Within DFT (r2SCAN), an ordered alloy formed by replacing 1 out of every 16 Ge atoms with Zn in Ge [Fd-3m, No. 227] (F-43m Ge15Zn cell, zero net charge, (111)[11-2] shear deformation with all other strains free to relax) is found to have a length of the most stretched Ge–Zn bond at 0% shear strain of 2.424 Å, a length of the most stretched Ge–Zn bond at 1.4% shear strain of 2.423 Å, a length of the most stretched Ge–Zn bond at 3.5% shear strain of 2.420 Å, a length of the most stretched Ge–Zn bond at 7% shear strain of 2.417 Å, a length of the most stretched Ge–Zn bond at 10.5% shear strain of 2.422 Å and a length of the most stretched Ge–Zn bond at 14% shear strain of 2.426 Å.